SnPbSeTe (space group I-4m2) | rSCAN (remark: doubtful: the cell and its end members may not have kept one structure) | alloy formation enthalpy from the I41/amd parent compounds Pb<sub>2</sub>SeTe and Sn<sub>2</sub>SeTe 6.405 meV atom⁻¹